Computed values

bulk diffusion of S in Cu; RPBE+D4 (remark: the same calculation in r2SCAN missed its lab check); Em(S_Cu–V_Cu): 0.75 eV